First-principles data

OH-terminated amorphous InGaZnO4 (6.9 OH nm⁻²), surface Ga atom (bonded to 4 O, and to O of the adsorbate; 2.4 Å below the adsorbate-free surface's top heavy atom) beside intact adsorbed acetic acid, θ = 0.86 nm⁻² by HSE06 ΔSCF on r²SCAN+rVV10 geometries (remark: its lab check passed, but had no case like this; one small patch, and a learned potential made the glass; the surface is metastable, as it has a lower form; its calibration, in a metal, may not carry over) => EB(Ga 2p3/2) (adsorbate-free surface E_vac = 0, calibrated to one experimental line) 1122.49 eV
the gas-phase reaction Sc(Me-amd)Cp2 → Sc(CH3)Cp2 + CH3NCNCH3, Me-amd: N,N'-dimethylacetamidinate by transition-state theory on PBE0-D3(BJ) with Lindemann falloff (remark: the same calculation in ωB97M-V missed its lab check on main-group rates; the saddle lies below the separated products; a bond opens before this saddle, over an unknown barrier) => common logarithm of an upper bound to k in s⁻¹ at 300 °C, N2 bath gas at 100 Pa -9.3
bare W(110), reaction Mo(C6H6)2 → C12H11Mo* + H* (by C-H scission) at a full inhibitor layer of acetic acid (bound by AcOH → C2H3O2* + ½ H2; 7.4 per nm²), less one molecule per cell,, 1.48 nm² cell, gas at 10 Pa by transition-state theory on optB88-vdW//r²SCAN+rVV10 (remark: not checked against measurements; a higher saddle may lie on the way; a lower path may exist; a spectator ligand has slipped on or left its metal; with estimated vibrations) => log10 of the first-order rate constant for reaction of the adsorbed species, in s⁻¹, at 250 °C -27.5
beta-silicon nitride, carbon incorporated on the silicon sublattice complexed with a nitrogen vacancy, lowest-energy configuration for each charge state by HSE06 (remark: the supercell may bias an open shell's anisotropy; not checked against measurements) => rate of change of formation energy with (001) in-plane biaxial tensile strain at charge 0 172 meV/%, dE_f/dε for uniaxial stress ∥ [100] (ε > 0 in tension, q = 0, min. over orientations) -53 meV/%, highest slope of formation energy vs. tensile strain among defect orientations, uniaxial stress along [100], charge 0 212 meV/%
β-Ga2O3 (C2/m) with Hf on 4.17% of the Ga sites (1.6×10²¹ cm⁻³), periodic array of neutral dopants, site beside 6 O, at the undoped r2SCAN lattice, site symmetry m, no spin-orbit coupling by HSE06 on r²SCAN geometries (remark: not checked against measurements) => center of the conduction-band Hf d level relative to the valence band edge 7.15 eV, bottom of the Hf d level in the conduction band, measured from the valence band maximum 6.52 eV, highest energy of the Hf d manifold in the CB relative to the VB edge 7.56 eV, electron occupancy of the resonant Hf d level in the CB 0.0 %, Hf site-projected character of the CB-resonant Hf d state 53 %
Si (Fd-3m), Si vacancy at the 90° Shockley partial, Burgers vector 1/6⟨112⟩, line along ⟨110⟩, glide plane (111), core structure: glide set, with the single-period reconstruction, one defect per 15.4 Å of line by HSE06 on r²SCAN geometries (remark: the same calculation in r2SCAN missed its lab check) => binding energy to the dislocation (positive = attractive) at a Fermi level 0.1 eV above the VBM 2.70 eV, binding energy to the dislocation (positive = attractive) at a Fermi level 0.98 eV above the VBM 2.50 eV
gas-phase dissociative electron attachment e⁻ + CrO2HEt → Cr(O)HEt⁻ + O by B2GP-PLYP-D3(BJ)//ωB97X-D3(BJ) (remark: not checked against measurements; the double hybrid and the other functionals disagree) => thermochemical onset at 0 K 5.22 eV
surface reaction AlH3Cl(ads) + TaCl4(ads) → TaHCl4(ads) + AlH2Cl(ads) on Al-terminated Al3Ta(110) by harmonic transition-state theory on RPBE//rev-vdW-DF2 (remark: the program warned about an electronic state; a lower path, on which other bonds change too, may exist) => log10(kf/s⁻¹) at 200 °C, per site at unit coverages 2.1, log10(kf/s⁻¹) at 300 °C, per site at unit coverages 4.0, log10(kf/s⁻¹) at 400 °C, per site at unit coverages 5.4
CoCp2 adsorbed on Mo(110), with half a layer of O in threefold hollows (2×1), not dissociated, surface concentration 0.89E14 cm-2 by vdW-DF2 (remark: not checked against measurements) => adsorption energy E_ads (negative = exothermic) -1.10 eV
gas-phase dissociative electron attachment e⁻ + GeH2(OMe)2 → GeH2(OMe) + OCH3⁻ by r²SCAN-D4//ωB97X-D3(BJ) (remark: not checked against measurements) => thermochemical onset at 0 K 2.21 eV
clean cobalt (0001) surface, reaction [C2H5O]* + MoO2Cl2 → Cl* + [C2H5O]MoO2Cl* at a full inhibitor layer of ethanol (bound by EtOH → C2H5O* + ½ H2; 5.4 per nm²), less one molecule per cell,, A = 1.47 nm² per cell by optB88-vdW//r²SCAN+rVV10 (remark: not checked against measurements; the reference layer relaxed to a lower form) => ΔEr for forming the adsorbed products from the non-interacting reactants -2.54 eV, ΔE, separated reactants → separated products -0.55 eV
α-AlF3(01-12) at its fivefold site, reaction Al(acnac)* + 2 F* → Al vacancy + AlF2(acnac)(g) (acnac = 4-iminopent-2-en-2-olate) at a top Al atom (originally bonded to 5 F), 1.92 nm² cell by rev-vdW-DF2//r²SCAN+rVV10 (remark: not checked against measurements) => E_des of the etch product 4.68 eV
o-Hf0.25Zr0.75O2 (Pca2₁, polar), σ = 0, single SQS configuration, Zr24Hf8O64 by r²SCAN+rVV10 => direction-averaged clamped-strain static permittivity 23.9, εaa(0) at fixed strain, a being the long axis 20.7, ε22(0), electronic plus ionic, at fixed strain 25.9, κ along the polar axis c (static, fixed strain) 25.2
monoclinic arsenic triselenide (P21/c), magnesium incorporated on the arsenic sublattice, 4e Wyckoff site, 3 Se neighbours, mean distance 2.42 Å by G₀W₀@r²SCAN + r²SCAN+rVV10 relaxation energies (remark: a charge may not be stable; not converged with the cell's size; not checked against measurements) => (+3/+1) transition level above the valence band 0.14 eV
SiMe3(NHSiMe3) adsorbed on Ge(100)-(2×1), with one Cl on each dimer atom, not dissociated, surface concentration 0.78E14 cm-2 by r²SCAN+rVV10 (remark: not checked against measurements) => adsorption energy E_ads (negative = exothermic) -0.49 eV
gallium nitride, nitrogen self-interstitial complexed with the nitrogen self-interstitial, charge +1, spin 1/2, about C1 symmetry, nucleus: N with 2 N at 1.34 to 1.40 Å and 1 Ga at 1.87 Å, part of the defect and with the most spin, mean of 2 alike by r²SCAN on HSE06 geometries => ¹⁴N nuclear quadrupole coupling constant 4.34 MHz, local spin population from Voronoi analysis 0.366 electrons
amorphous Si4O5N2, one Cl2 molecule, at one cell's lowest site, centred 2.72 Å from the nearest atom of the undisturbed glass, closest contact Cl to O 2.82 Å, at rest by r²SCAN+rVV10 (remark: a learned potential made the glass; for the intact gas, which may also react with the glass) => rigid-host harmonic ω_max of the guest 550 cm⁻¹, harmonic wavenumber ν̃ of the 2nd highest guest mode in a rigid glass matrix 200 cm⁻¹, 3rd highest harmonic vibrational wavenumber of the guest in the rigid glass 180 cm⁻¹, 4th highest harmonic frequency of the guest (host atoms fixed) 90 cm⁻¹, 5th highest harmonic frequency of the guest (host atoms fixed) 80 cm⁻¹, 6th highest harmonic frequency of the guest (host atoms fixed) 70 cm⁻¹
quartz (silica) (P3221), zinc incorporated on the silicon sublattice, total magnetization (μB): 1 for q = +1, 0 for q = 0, metastable minimum for q = +1 by HISS + one-dimensional multiphonon theory with HSE06 coupling (remark: it has rearranged away from the named sites; the same atoms are lower as another defect; one vibration describes it poorly; the carrier changes its orbital on the way; from an extrapolated curve; other routes probably dominate; such values missed their lab check badly, and real capture can be far faster) => direct NMP hole capture cross section, 300 K, charge state 0 2.3e-15 cm²
monoclinic HfO2(001)/amorphous SiO2 stack, model's 40 O atoms bonded to three Hf in the monoclinic HfO2 in a stack by PBEsol on HSE06 geometries (remark: atoms' shifts narrowly missed their lab check; one small model of the interface) => mean initial-state O 1s binding-energy shift (relative to the mean line inside the monoclinic HfO2) -0.18 eV, lowest initial-state O 1s binding-energy shift (relative to the mean line inside the monoclinic HfO2) -0.37 eV, highest initial-state O 1s binding-energy shift (relative to the mean line inside the monoclinic HfO2) 0.07 eV
isolated neutral Cl–Au atom pair, zero of energy at infinitely separated atoms, lowest electronic state obtained by scalar-relativistic r²SCAN (remark: not checked against measurements) => V(r = 0.7 Å) 622.8 eV, V(r = 0.8 Å) 372.4 eV, V(r = 0.9 Å) 224.7 eV, V(r = 1 Å) 138.2 eV, V(r = 1.1 Å) 86.31 eV, V(r = 1.2 Å) 54.11 eV
gaseous EtCpH, name: 1-ethylcyclopentadiene by ωB97M-V//ωB97X-D3(BJ) => VIE 8.01 eV, adiabatic IE 7.78 eV
the gas-phase dissociative electron attachment e⁻ + TMDSO → (CH3)2SiHOSiH(CH2)CH3⁻ + H, parent molecule: 1,1,3,3-tetramethyldisiloxane by B2GP-PLYP-D3(BJ)//ωB97X-D3(BJ) (remark: not checked against measurements) => thermochemical onset at 0 K 2.97 eV
ABC-type thermal ALD of Ru on Ru(0001) (A = Ru(cod)(CO)3, B = O2, C = NH3), doses: 10 Pa for 2 s then 100 Pa for 10 s then 100 Pa for 10 s, with 5 s purges, cod: 1,5-cyclooctadiene by a mean-field microkinetic model on RPBE//rev-vdW-DF2 (worse than guessing on published processes) (remark: this model missed its lab check; the model has no sink for the precursor's carbon, so any that stays limits growth; no growth of Ru, with solid RuO2 favoured; that may be false, as this functional puts deposition too far uphill) => net Ru GPC at 100 °C 0.00 atoms/nm²
SiGe (F-43m) with Sb on 3.12% of the Si sites (7.3×10²⁰ cm⁻³), ordered alloy, periodic array of neutral dopants, at the undoped r2SCAN lattice, no spin-orbit coupling by LAK on r²SCAN geometries (remark: the same calculation in HSE06 missed its lab check) => theoretical carrier-induced bandgap shift at matched electron density (undoped host, uniform neutralising background) -0.003 eV, conductivity effective mass of the undoped host with an equal electron concentration in jellium 0.376 m0, unscreened free-carrier plasma energy of the undoped crystal with as many electrons and a uniform neutralising background 1.64 eV